First-principles data

Crystal; Symmetry; Case; Theory; Remark; Result
WO₃; P2₁/c; In atom occupying a W lattice site, dopant-favourable growth limit, (Δμ_In, Δμ_W) = (-2.99, -5.96) eV with respect to the elements; r²SCAN with HSE06 band edges; not checked against measurements; "formation energy with Fermi level at valence band top (charge +1) 3.65 eV; formation energy with Fermi level at valence band top (charge 0) 4.97 eV; formation energy with Fermi level at valence band top (charge -3) 8.98 eV; formation energy with Fermi level in mid gap 4.32 eV"
α-Si3N4; P31c; interstitial Ta, with the pure elements as reservoirs; HSE06 hybrid DFT; "a lower state may be missing; an unsure finite-size correction; a hybrid suits this metal reservoir poorly; not checked against measurements"; formation energy with Fermi level at valence band top (charge -5) 34.51 eV
ZnSe; -; interstitial Ru, under the most favourable growth conditions for the dopant, Δμ_Ru = 0 eV relative to the elemental phase; r²SCAN with HSE06 band edges; "a lower state may be missing; the defect may not keep this charge in a larger cell; an unsure finite-size correction; not checked against measurements"; formation energy with Fermi level at valence band top (charge +3) 2.06 eV
sinoite (Si₂ON₂); -; In atom occupying a Si lattice site, dopant-favourable growth limit, (Δμ_In, Δμ_Si) = (0, -1.69) eV with respect to the elements; r²SCAN with HSE06 band edges + a polaron self-interaction correction; "not converged with the cell's size; not checked against measurements"; formation energy with Fermi level at valence band top (charge 0) 4.54 eV
GaAs; -; interstitial Ti, under the most favourable growth conditions for the dopant, Δμ_Ti = -1.32 eV relative to the elemental phase; r²SCAN with HSE06 band edges; "a lower state may be missing; an unsure finite-size correction; not checked against measurements"; "formation energy with Fermi level at valence band top (charge +4) 2.17 eV; formation energy with Fermi level at valence band top (charge +3) 1.79 eV"
rhombohedral MoS₂; -; Zn atom occupying a Mo lattice site, dopant-favourable growth limit, (Δμ_Zn, Δμ_Mo) = (-1.95, -2.97) eV with respect to the elements; r²SCAN+rVV10 with HSE06 band edges; not checked against measurements; "formation energy with Fermi level at valence band top (charge +2) 4.88 eV; formation energy with Fermi level at valence band top (charge 0) 4.31 eV; formation energy with Fermi level at valence band top (charge -1) 4.64 eV; formation energy with Fermi level at valence band top (charge -2) 5.62 eV; formation energy with Fermi level in mid gap 3.93 eV"
monoclinic ZrO₂; -; K atom occupying a Zr lattice site, dopant-favourable growth limit, (Δμ_K, Δμ_Zr) = (-2.17, -9.04) eV with respect to the elements; r²SCAN with HSE06 band edges; not checked against measurements; "formation energy with Fermi level at valence band top (charge +1) 5.51 eV; formation energy with Fermi level at valence band top (charge 0) 5.82 eV; formation energy with Fermi level at valence band top (charge -1) 7.07 eV; formation energy with Fermi level at valence band top (charge -3) 10.22 eV; formation energy with Fermi level in mid gap 2.41 eV"
Dy₂O₃; Ia3̄; P atom occupying a Dy lattice site, site 8a, CN = 6 (O), d_avg = 2.28 Å, Δμ(P) = 0 eV, Δμ(Dy) = 0 eV vs. the elements; r²SCAN with HSE06 band edges; "the guest's 4f shell is frozen; not checked against measurements"; "formation energy with Fermi level at valence band top (charge +2) 0.33 eV; formation energy with Fermi level at valence band top (charge +1) 4.09 eV; formation energy with Fermi level at valence band top (charge 0) 6.80 eV; formation energy with Fermi level in mid gap 5.78 eV"
BN; F-43m; F on N's site, in the growth that favours it most, with chemical potentials relative to the elements of -4 eV for F and -2.63 eV for N; r²SCAN with HSE06 band edges; not checked against measurements; "formation energy with Fermi level at valence band top (charge +2) -0.93 eV; formation energy with Fermi level at valence band top (charge +1) 3.04 eV; formation energy with Fermi level at valence band top (charge 0) 7.94 eV; formation energy with Fermi level in mid gap 4.86 eV"
ZrHfO₄; P1̄; Bi atom occupying a Hf lattice site, chemically ordered alloy, growth conditions giving the lowest formation energy, Δμ(Bi) = -1.56 eV, Δμ(Hf) = -9.21 eV with respect to elemental Bi and Hf; r²SCAN with HSE06 band edges; not checked against measurements; "formation energy with Fermi level at valence band top (charge +1) -0.41 eV; formation energy with Fermi level at valence band top (charge 0) 1.55 eV; formation energy with Fermi level at valence band top (charge -1) 3.47 eV; formation energy with Fermi level in mid gap 0.78 eV"
2H-WSe₂; -; Hf atom occupying a W lattice site, dopant-favourable growth limit, (Δμ_Hf, Δμ_W) = (-2.79, 0) eV with respect to the elements; r²SCAN+rVV10 with HSE06 band edges; "a lower state may be missing; the defect may not keep this charge in a larger cell; not checked against measurements"; formation energy with Fermi level at valence band top (charge +1) 1.97 eV
c-In₂O₃; -; F atom occupying an O lattice site, dopant-favourable growth limit, (Δμ_F, Δμ_O) = (-3.83, -3.07) eV with respect to the elements; r²SCAN with HSE06 band edges; not checked against measurements; "formation energy with Fermi level at valence band top (charge +1) -2.89 eV; formation energy with Fermi level in mid gap -1.58 eV"
tetragonal TiBaO₃; P4mm; interstitial F, under the most favourable growth conditions for the dopant, Δμ_F = -3.38 eV relative to the elemental phase; r²SCAN with HSE06 band edges; "the perfect host is probably unstable at 0 K; a lower state may be missing; not checked against measurements"; "formation energy with Fermi level at valence band top (charge +1) 1.11 eV; formation energy with Fermi level at valence band top (charge 0) 4.07 eV; formation energy with Fermi level at valence band top (charge -1) 5.82 eV; formation energy with Fermi level in mid gap 2.76 eV"
Ta₃N₅; Cmcm; Na atom occupying a Ta lattice site, Wyckoff 4c, coordination shell 6 × N, avg. distance 2.08 Å, μ − μ(element) = -0.72 eV for Na and -1.68 eV for Ta; r²SCAN with HSE06 band edges; "not converged with the cell's size; not checked against measurements"; formation energy with Fermi level at valence band top (charge -1) 7.51 eV
Pb2ZrTiO6; R3m; W on Zr's site, in the growth that favours it most, with chemical potentials relative to the elements of -2.56 eV for W and -6.26 eV for Zr; r²SCAN with HSE06 band edges; not checked against measurements; "formation energy with Fermi level at valence band top (charge +2) -4.50 eV; formation energy with Fermi level at valence band top (charge +1) -1.55 eV; formation energy with Fermi level at valence band top (charge 0) 1.56 eV; formation energy with Fermi level in mid gap -0.63 eV"
GeSi₃; P4̄m2; interstitial O, ordered alloy, under the most favorable growth conditions for the defect, Δμ_O = -4.53 eV relative to the elemental phase; r²SCAN with HSE06 band edges; "a lower state may be missing; not checked against measurements"; "formation energy with Fermi level at valence band top (charge 0) 1.70 eV; formation energy with Fermi level in mid gap 1.70 eV"
wurtzite AlN; P63mc; Se on N's site, in the growth that favours it most, with chemical potentials relative to the elements of -1.68 eV for Se and -3.26 eV for N; r²SCAN with HSE06 band edges; "not converged with the cell's size; not checked against measurements"; "formation energy with Fermi level at valence band top (charge +1) -0.45 eV; formation energy with Fermi level in mid gap 2.35 eV"
monoclinic Ga₂O₃; -; P atom occupying an O lattice site, 4i lattice site bonded to 3 Ga, mean bond length 1.87 Å, best-case growth environment, elemental-referenced chemical potentials of -0.64 eV (P) and -3.21 eV (O); r²SCAN with HSE06 band edges; "an unsure finite-size correction; not checked against measurements"; "formation energy with Fermi level at valence band top (charge +5) -7.23 eV; formation energy with Fermi level at valence band top (charge +4) -4.81 eV; formation energy with Fermi level at valence band top (charge +3) -3.05 eV"
HfO2; Pca21; Mo on Hf's site, in the growth that favours it most, with chemical potentials relative to the elements of 0 eV for Mo and -5.01 eV for Hf; r²SCAN with HSE06 band edges; not checked against measurements; "formation energy with Fermi level at valence band top (charge +2) -4.12 eV; formation energy with Fermi level at valence band top (charge +1) -1.80 eV; formation energy with Fermi level at valence band top (charge 0) 0.81 eV; formation energy with Fermi level at valence band top (charge -1) 4.72 eV; formation energy with Fermi level at valence band top (charge -2) 9.89 eV; formation energy with Fermi level at valence band top (charge -3) 15.17 eV"
CuAu-ordered GaAlAs2; P-4m2; Si on Ga's site, an ordered alloy, in the growth that favours it most, with chemical potentials relative to the elements of 0 eV for Si and -0.66 eV for Ga; r²SCAN with HSE06 band edges + a hydrogenic model with r²SCAN's band mass; not checked against measurements; formation energy with Fermi level at valence band top (charge 0) 1.29 eV
monoclinic As₂Se₃; -; interstitial Ti, under the most favourable growth conditions for the dopant, Δμ_Ti = -3.47 eV relative to the elemental phase; r²SCAN+rVV10 with HSE06 band edges; "a lower state may be missing; an unsure finite-size correction; not checked against measurements"; formation energy with Fermi level at valence band top (charge +4) 0.23 eV
4H-SiC; -; Re atom occupying a Si lattice site, Wyckoff 2b site with 4 C neighbours, mean distance 1.89 Å, under the most favourable growth conditions, Δμ_Re = -0.13 eV and Δμ_Si = -0.59 eV relative to the elemental phases; r²SCAN with HSE06 band edges; "an unsure finite-size correction; not checked against measurements"; formation energy with Fermi level at valence band top (charge +3) 1.95 eV
B-Ta₂O₅; -; Ga atom occupying a Ta lattice site, dopant-favourable growth limit, (Δμ_Ga, Δμ_Ta) = (-3.66, -8.07) eV with respect to the elements; r²SCAN with HSE06 band edges; not checked against measurements; "formation energy with Fermi level at valence band top (charge 0) 4.08 eV; formation energy with Fermi level at valence band top (charge -1) 4.92 eV; formation energy with Fermi level at valence band top (charge -2) 6.16 eV; formation energy with Fermi level in mid gap 1.42 eV"
alpha-Al₂O₃; R3̄c; interstitial As, under the most favourable growth conditions for the dopant, Δμ_As = 0 eV relative to the elemental phase; r²SCAN with HSE06 band edges; "a lower state may be missing; the guest may have taken a host atom's site; not checked against measurements"; formation energy with Fermi level at valence band top (charge -3) 30.23 eV
zircon (ZrSiO₄); -; interstitial W, under the most favourable growth conditions for the dopant, Δμ_W = 0 eV relative to the elemental phase; r²SCAN with HSE06 band edges; "a lower state may be missing; not checked against measurements"; "formation energy with Fermi level at valence band top (charge -4) 31.17 eV; formation energy with Fermi level in mid gap 6.09 eV"
quartz (SiO₂); P3₂21; interstitial As, chemical potentials referenced to the elemental phases; HSE06 hybrid DFT; "a lower state may be missing; not checked against measurements"; "formation energy with Fermi level at valence band top (charge -1) 10.91 eV; formation energy with Fermi level at valence band top (charge -2) 17.80 eV; formation energy with Fermi level at valence band top (charge -3) 24.97 eV"
zinc-blende GeSi; -; C atom occupying a Ge lattice site, dopant-favourable growth limit, (Δμ_C, Δμ_Ge) = (-0.59, 0) eV with respect to the elements; r²SCAN with HSE06 band edges; not checked against measurements; "formation energy with Fermi level at valence band top (charge 0) 2.34 eV; formation energy with Fermi level at valence band top (charge -2) 5.16 eV; formation energy with Fermi level in mid gap 2.34 eV"
α-AlF₃; -; Si atom occupying a F lattice site, chemical potentials referenced to the elemental phases; HSE06 hybrid DFT; not checked against measurements; "formation energy with Fermi level at valence band top (charge -1) 19.66 eV; formation energy with Fermi level at valence band top (charge -2) 29.18 eV; formation energy with Fermi level at valence band top (charge -3) 39.08 eV"
rhombohedral YOF; R-3m; Ga on Y's site, in the growth that favours it most, with chemical potentials relative to the elements of 0 eV for Ga and -4.58 eV for Y; r²SCAN with HSE06 band edges; not checked against measurements; "formation energy with Fermi level at valence band top (charge 0) 1.29 eV; formation energy with Fermi level at valence band top (charge -1) 6.49 eV; formation energy with Fermi level at valence band top (charge -2) 11.25 eV; formation energy with Fermi level in mid gap 1.29 eV"
ferroelectric TaLiO₃; -; interstitial N, under the most favourable growth conditions for the dopant, Δμ_N = -1.03 eV relative to the elemental phase; r²SCAN with HSE06 band edges; "a lower state may be missing; not checked against measurements"; "formation energy with Fermi level at valence band top (charge -3) 17.03 eV; formation energy with Fermi level in mid gap 5.45 eV"
GaN; -; Mg atom occupying a Ga lattice site, dopant-favourable growth limit, (Δμ_Mg, Δμ_Ga) = (-0.85, -0.27) eV with respect to the elements; r²SCAN with HSE06 band edges; not checked against measurements; "formation energy with Fermi level at valence band top (charge 0) 2.18 eV; formation energy with Fermi level at valence band top (charge -1) 2.50 eV; formation energy with Fermi level in mid gap 0.89 eV"
ordered inverse spinel SnZn₂O₄; P4₁22; interstitial Cl, under the most favourable growth conditions for the dopant, Δμ_Cl = -1.2 eV relative to the elemental phase; r²SCAN with HSE06 band edges; "a lower state may be missing; not checked against measurements"; "formation energy with Fermi level at valence band top (charge +1) 2.54 eV; formation energy with Fermi level at valence band top (charge 0) 5.64 eV; formation energy with Fermi level at valence band top (charge -1) 7.98 eV; formation energy with Fermi level in mid gap 4.17 eV"